{"compound": "N on Si's site with added H near the interface of HfO2/SiO2 on Si0.75Ge0.25(001) strained to Si", "system": "2.7 Å into the Si0.75Ge0.25 from interface 1, the upper (001) face of Si0.75Ge0.25 against SiO2", "method": "r²SCAN", "remark": "one site in one model; shallow levels aren't counted", "equilibrium defect charge state across the full band gap of Si₀.₇₅Ge₀.₂₅ [e]": 0.00}
{"compound": "Al₃Zr₄", "space_group": "P6/mmm", "system": "r2SCAN structure", "method": "LAK + Boltzmann transport with a constant relaxation time", "remark": "the same calculation in r2SCAN missed its lab check on Hall coefficients for a constant mean free path; may not be converged", "ordinary R_H at 295 K (H ∥ a, low-field limit, negative if electron-like) [×10⁻¹⁰ m³/C]": 0.762, "low-field ordinary Hall coefficient R_H at 295 K for B ∥ c [×10⁻¹⁰ m³/C]": 6.08, "directionally averaged low-field Hall coefficient R_0 at T = 295 K [×10⁻¹⁰ m³/C]": 2.53}
{"compound": "a-InGaZnO₄", "system": "Zn atom (bonded to 5 O at 1.95 to 2.18 Å), defect-free, quenched sample 4", "method": "LAK on r2SCAN geometries", "remark": "such values missed their lab check; a learned potential made the glass", "C_Q(⁶⁷Zn) [MHz]": -16.4}
{"compound": "Hf adatom on a freestanding InSe monolayer", "method": "HSE06", "remark": "the same atoms are lower as another defect; such sites, shapes and spins missed their lab check", "Bader partial charge on the Hf atom, cell charge +1 [e]": 1.70, "net spin polarization N_↑ − N_↓ in the 0 charge state [μB]": 0.0, "minimum Hf–Se distance for defect charge 0 [Å]": 2.41, "height of the Hf atom above the outermost atomic plane (q = 0) [Å]": 0.35, "Bader partial charge on the Hf atom, cell charge 0 [e]": 1.62}
{"compound": "3C-silicon carbide", "space_group": "F4̄3m", "system": "silicon–carbon divacancy, 3C polytype, charge +1, spin 3/2, about C3v symmetry, nucleus: C with 4 Si at 1.88 to 1.89 Å, 2.92 Å from the atom with the most spin, mean of 3 alike", "method": "DD-PBE0 on HSE06 geometries", "remark": "a state with opposed spins is lower; not HSE06's ground state", "carbon-13 contact hyperfine coupling [MHz]": 5.68, "¹³C anisotropic hyperfine parameter b (A∥ = a + 2b) [MHz]": 1.59, "Voronoi atomic spin population ρ [electrons]": 0.043}
{"compound": "AuPb2", "space_group": "I4/mcm", "system": "r2SCAN structure", "method": "HSE06 + Boltzmann transport with a constant mean free path", "remark": "the same calculation in r2SCAN missed its lab check", "ordinary R_H at 295 K (H ∥ a, low-field limit, negative if electron-like) [×10⁻¹⁰ m³/C]": -1.68, "low-field ordinary Hall coefficient R_H at 295 K for B ∥ c [×10⁻¹⁰ m³/C]": 1.91, "directionally averaged low-field Hall coefficient R_0 at T = 295 K [×10⁻¹⁰ m³/C]": -0.485}
{"compound": "thermal ALD of Rh on Rh(111) from [RhCl(PF3)2]2, then NH3, then H2", "system": "doses: 10 Pa for 2 s then 100 Pa for 10 s then 100 Pa for 10 s, with 5 s purges", "method": "a mean-field microkinetic model on RPBE//rev-vdW-DF2 (worse than guessing on published processes)", "remark": "this model missed its lab check", "lower limit of the ALD temperature window (scanned from 50 to 400 °C) [°C]": 50, "upper edge of the ALD window within the scanned range of 50 to 400 °C [°C]": 325}
{"compound": "zinc-blende gallium phosphide", "space_group": "F4̄3m", "system": "gold atom occupying a gallium lattice site, net spin 3 μB at charge +1 and 2 μB at charge 0", "method": "HISS", "remark": "the spin is unsure; such values missed their lab check", "PL band width W(0 K) for electron capture by the +1 state [eV]": 0.14}
{"compound": "Si(100)-(2×1):Cl with one Cl per dimer atom", "system": "etch step (*Si)2(*SiCl)SiCl + CF2(g) → (*Si)(*SiCl)SiCl-CF2-*Si (CF2 inserting into the Si-Si back bond), 1.18 nm² cell", "method": "r2SCAN+rVV10", "remark": "its k-points omit Γ, so the gap may be too wide", "theoretical energy gap E_g of the thin slab with its surface states prior to the reaction [eV]": 1.51, "theoretical energy gap E_g of the thin slab with its surface states at the transition state [eV]": 1.39, "theoretical electronic gap of the thin slab model with surface-bound products, counting surface states [eV]": 1.63}
{"compound": "the reaction SiFCH3* → SiCH3* + F* on Ni/Si-terminated NiSi(111)", "method": "rev-vdW-DF2", "remark": "this method missed its lab check", "activation barrier relative to the adsorbed reactant [eV]": 0.46}
{"compound": "Si–N bond-breaking reaction of Si(NH₂)₂(OH)-NHSiH₃ (a cluster representing silicon nitride) with HF and H₃PO₄ in water", "system": "3 further explicit waters, etchant at 1 mol/L, its parts already together, associative path", "method": "LC-ωPBE-D3(BJ)/SMD//B3LYP-D4", "remark": "this method missed its lab check; in ωB97M-V/SMD it lies below a neighboring minimum, so is no barrier from that side", "Gibbs free energy of TS3 (2 H transfers) relative to the separated reactants at 25 °C [kJ/mol]": -82.0}
{"compound": "β-Si3N4(0001) with 6.0 OH and 6.0 NH per nm²", "system": "reaction Ru(tmm)(CO)3 → Ru(tmm)(CO)2* + CO (Ru(tmm)(CO)3 = tricarbonyl(trimethylenemethane)ruthenium) at a full inhibitor layer of bis(dimethylamino)dimethylsilane (bound by SiMe2(NMe2)2 + H* → SiC4H12N* + C2H7N; 2.0 per nm²), less one molecule per cell,, 1.50 nm² cell, gas at 10 Pa", "method": "transition-state theory on HSE06-D3(BJ)//r2SCAN+rVV10", "remark": "not checked against measurements; the reference layer relaxed to a lower form; the slab has a lower form; with estimated vibrations", "Arrhenius E_a of the reaction from the adsorbed state at 250 °C [eV]": 1.74, "log10 of the surface reaction rate constant relative to the adsorbed state, k in s⁻¹, T = 250 °C": -3.1, "log10(k_−1/s⁻¹) for the reverse step at 250 °C": 9.6, "log10 of the reactive sticking probability at 250 °C": -14.1}